Calculated properties

monoclinic HfO2 (P21/c), Nb on Hf's site next to Y on Hf's site, charge +1, spin 1/2, about C1 symmetry, nucleus: O with 3 Hf at 2.06 to 2.17 Å, 2.62 Å from the atom with the most spin | DD-PBE0 on HSE06 geometries | isotropic ¹⁷O hyperfine coupling a -15.1 MHz | axial ¹⁷O hyperfine coupling b (A∥ = a + 2b) -16.3 MHz | quadrupole coupling eQVzz/h of ¹⁷O -1.45 MHz | net spin on the atom (in its Voronoi cell) 0.096 electrons
ordered Hf₀.₅Zr₀.₅O₂ (Pc, #7), Ga-on-Hf substitution neighboring a Ta-on-Hf substitution (Ga_Hf–Ta_Hf), polar orthorhombic phase, Hf and Zr in alternate (001) planes, charge -1, spin 1/2, about C1 symmetry, nucleus: O with 1 Ta at 2.11 Å, 2 Zr at 2.13 to 2.26 Å and 1 Hf at 2.27 Å, 2.11 Å from the atom with the most spin | HSE06 | isotropic ¹⁷O hyperfine coupling a 1.47 MHz | axial ¹⁷O hyperfine coupling b (A∥ = a + 2b) -3.49 MHz | quadrupole coupling eQVzz/h of ¹⁷O 0.88 MHz | field-gradient asymmetry η 0.83 | net spin on the atom (in its Voronoi cell) 0.041 electrons | net p spin on the atom (in its PAW sphere) 0.005 electrons
cubic Y2O3 (Ia-3), Ca on Y's site next to interstitial H, charge -1, spin 1/2, on the Y site with 6 O at a mean 2.28 Å, about C1 symmetry, nucleus: O with 4 Y at 2.26 to 2.31 Å and 1 H at 2.50 Å, 2.5 Å from the atom with the most spin | DD-PBE0 on HSE06 geometries (remark: this charge is never the stable one) | isotropic ¹⁷O hyperfine coupling a -15.1 MHz | axial ¹⁷O hyperfine coupling b (A∥ = a + 2b) -8.62 MHz | quadrupole coupling eQVzz/h of ¹⁷O -0.82 MHz | net spin on the atom (in its Voronoi cell) 0.048 electrons
monoclinic ZrO2 (P21/c), F on O's site next to Ge on Zr's site, charge 0, spin 1/2, on the O site with 3 Zr at a mean 2.09 Å, about C1 symmetry, nucleus: O with 3 Zr at 2.12 to 2.24 Å and 1 Ge at 2.23 Å, 2.23 Å from the atom with the most spin | r²SCAN on HSE06 geometries (remark: this charge is never the stable one; in a test radical the isotropic part was over 25% off the all-electron value) | isotropic ¹⁷O hyperfine coupling a -87.5 MHz | axial ¹⁷O hyperfine coupling b (A∥ = a + 2b) -15.3 MHz
alpha-Al₂O₃, Ga-on-Al substitution neighboring a native O interstitial (Ga_Al–Oᵢ), charge +1, spin 1/2, about C1 symmetry, nucleus: O with 3 Al at 1.87 to 2.01 Å and 1 Ga at 2.06 Å, 3.39 Å from the atom with the most spin | HSE06 | isotropic ¹⁷O hyperfine coupling a -9.70 MHz | axial ¹⁷O hyperfine coupling b (A∥ = a + 2b) -5.35 MHz | quadrupole coupling eQVzz/h of ¹⁷O 2.48 MHz | field-gradient asymmetry η 0.61 | net spin on the atom (in its Voronoi cell) 0.029 electrons | net s spin on the atom (in its PAW sphere) 0.001 electrons
monoclinic Ga₂O₃, C-on-O substitution neighboring a Si-on-Ga substitution (C_O–Si_Ga), charge 0, spin 1/2, on the Ga site with 4 O at a mean 1.84 Å and the O site with 3 Ga at a mean 1.87 Å, about C1 symmetry, nucleus: O with 3 Ga at 1.85 to 1.93 Å, 2.76 Å from the atom with the most spin | PBEsol on HSE06 geometries | isotropic ¹⁷O hyperfine coupling a -26.4 MHz | axial ¹⁷O hyperfine coupling b (A∥ = a + 2b) -8.42 MHz | quadrupole coupling eQVzz/h of ¹⁷O 6.24 MHz | net spin on the atom (in its Voronoi cell) 0.058 electrons
HfSiO4 (I41/amd), Al on Si's site next to F on O's site, charge +1, spin 1/2, about C1 symmetry, nucleus: O with 1 Si at 1.63 Å and 2 Hf at 2.11 to 2.32 Å, 2.79 Å from the atom with the most spin | PBEsol on HSE06 geometries | isotropic ¹⁷O hyperfine coupling a -2.54 MHz | axial ¹⁷O hyperfine coupling b (A∥ = a + 2b) -7.24 MHz | quadrupole coupling eQVzz/h of ¹⁷O 2.30 MHz | net spin on the atom (in its Voronoi cell) 0.045 electrons